substrate-free 1L-InSe with one adsorbed Cl atom by dielectric-dependent range-separated hybrid r²SCAN (remark: the same atoms are lower as another defect; such values missed their lab check) → trap level E<sub>t</sub> − E<sub>v</sub> (0/-1) 1.95 eV, trap depth E<sub>c</sub> − E<sub>t</sub> (0/-1) 1.22 eV, vacuum-referenced (0/-1) charge transition level -4.99 eV
adsorbed CH<sub>3</sub>CH<sub>2</sub>CHC on Sc–Si-terminated ScSi(010) (lattice constants ordered c < a < b) by rev-vdW-DF2 (remark: this method missed its lab check; the program warned about an electronic state) → formation energy relative to CH<sub>4</sub>(g) and H<sub>2</sub>(g) 3.42 eV
amorphous In-Zn-O with In:Zn = 2:1, O atom (bonded to 3 In; 2.70 Å from the defect) at an O vacancy holding one H (charge +1; as H on metal; the missing O was bonded to 4 In; nearest metals In at 2.1 Å, In at 2.2 Å, In at 2.6 Å, In at 3.0 Å and In at 3.5 Å) by r2SCAN (remark: such values missed their lab check; a learned potential made the glass) → ¹⁷O quadrupole coupling constant (C_Q) 4.37 MHz, quadrupolar asymmetry 0.72
wurtzite GaN containing 8.33 at.% scandium relative to total cations, (0001) film, +1% biaxial strain, one Ga<sub>44</sub>Sc<sub>4</sub>N<sub>48</sub> SQS by r2SCAN (remark: the same calculation in r2SCAN+rVV10 missed its lab check) → basal-plane high-frequency permittivity ε<sub>∞</sub>,11, 3 ∥ c 5.56, optical dielectric constant along the c-axis 5.66
amorphous In-Ga-Zn oxide (In:Ga:Zn = 3:1:1), O atom (neighbours Ga at 1.85 Å (which has 4 O), In at 2.15 Å (6 O), In at 2.18 Å (6 O); 3.21 Å from the defect) at an O vacancy (charge 0; the missing O was bonded to 2 In and 1 Ga; nearest metals Ga at 1.6 Å, In at 1.9 Å, In at 2.6 Å, In at 3.5 Å and In at 3.7 Å) by r²SCAN with a full core hole (remark: such values missed their lab check; a learned potential made the glass; it may ionize in a larger cell) → O K-edge XAS onset shift vs. the same atom in the defect-free structure -0.35 eV, O K-edge absorption centroid shift relative to the same atom without the defect 0.13 eV
polar orthorhombic (space group No. 29) ZrO<sub>2</sub> with Sc on 6.25% of cation sites, compensating V_O on 1.56% and uncompensated V_O on 1.56% of O sites, zero external stress, random alloy modelled by one Zr<sub>30</sub>Sc<sub>2</sub>O<sub>62</sub> SQS by r²SCAN+rVV10 → volume per cation site 33.80 Å3, average polar distortion amplitude per anion, measured from the fluorite positions 0.273 Å
gaseous SiCl3(OCH2CF3), name: trichloro(2,2,2-trifluoroethoxy)silane by ωB97X-D3(BJ) → shortest center-to-ligand Si-Cl distance 2.008 Å, longest center-to-ligand Si–Cl distance 2.026 Å, d(Si–O) 1.618 Å, smallest Cl–Si–Cl bond angle 108 degrees, widest Cl–Si–Cl angle 111 degrees, minimum bond angle θ(Cl–Si–O) 108 degrees
single Cu adatom on Sb-substituted Co(0001) (Sb in 1/4 of the top layer) by RPBE (remark: the added element's arrangement is assumed) → energy change on exchange with a top-layer atom -0.426 eV
reaction of CH<sub>3</sub>C(O)OOH with SiH<sub>3</sub>(GeH<sub>3</sub>) in water to give CH<sub>3</sub>COOH and GeH<sub>2</sub>(OH)(SiH<sub>3</sub>), 1 molar in pure water, molecules treated as undissociated, explicit solvent omitted by LC-ωPBE-D3(BJ)/SMD//B3LYP-D4 (remark: checked against only a few measurements) → reaction free energy at 25 °C -356.3 kJ/mol
gas-phase dissociative ionization e⁻ + Mo(NtBu)H → MoH + NtBu⁺ (rearranged) + 2 e⁻ by PBE0-D3(BJ)//ωB97X-D3(BJ) (remark: not checked against measurements) → thermochemical reaction threshold ΔE(0 K) 9.81 eV
Mg_Si defect 1.4 Å beneath the Si-terminated MnP-type RhSi(011) surface, cell edges b₀ < a₀ < c₀ by rev-vdW-DF2 (remark: this method missed its lab check on pure metals) → Mg_Si defect formation energy with chemical potentials from solid Mg and solid Si 1.61 eV, solute segregation energy (zero at the corresponding site 4.2 Å deep, negative where this site is more stable) 0.12 eV
the gas-phase dissociation SiHClBr2 → SiClBr2 + H by ωB97M-V//ωB97X-D3(BJ) (remark: not checked against measurements) → 0 K bond dissociation energy 3.81 eV
Mo(110) with 3.6 F/nm² on the terrace, etch step *MoF4 + *F → MoF5(g) (the Mo is an adatom, and takes F from the terrace), 1.12 nm² slab cell by rev-vdW-DF2//r²SCAN+rVV10 (remark: not checked against measurements; its electronic state is in doubt; the open-shell product is less sure) → ΔE<sub>r</sub> for forming the separated products 4.93 eV
second intermediate in the aqueous cleavage of the Si-Si bond of SiH(OH)-SiH2 in the ring SiH(OH)(SiH2)3 (a cluster model of amorphous silicon) by F⁻, 3 further explicit waters, etchant at 1 mol/L, associative path; at this point: with the bond broken and a new group on the center by B3LYP-D4/C-PCM → Si–Si distance to the leaving group 4.162 Å, Si–F distance to the incoming group 1.642 Å, ∠(new bond, bond to LG) 162 degrees
orthorhombic Hf0.5Zr0.5O2 between TiN(111) electrodes, Hf atom (bonded to 5 O at 2.07 to 2.56 Å and 1 N at 2.14 Å; bonded to the added N; 2.7 Å into the orthorhombic Hf0.5Zr0.5O2 from the electrode's outer plane that the polarization points away from) at N on O's site (1.4 Å outside the electrode's outer plane that the polarization points away from) in a stack by r2SCAN (remark: one small model of the interface; the stack's own moments are left out) → ground-state net Bader charge on the hafnium atom 2.19 e, core-hole-induced increase in on-site electron occupation for bands within about 1 eV of E<sub>F</sub> 0.66
the reaction N(CH3)2* → CH3NCH2* + H* on Ru/Si-terminated CsCl-type RuSi(110) by r²SCAN+rVV10//rev-vdW-DF2 (remark: not checked against measurements) → Δ<sub>r</sub>E for separately adsorbed species 0.13 eV